First-principles data

crystal & symmetry & functional & remark & energy of mixing from SbAlO3 and SbScO3 in the R3m structure [meV/atom] \\
\hline
Sb₂ScAlO₆ & R3m & HSE06 & doubtful: it includes the strain energy of another functional's geometry & 16.51 \\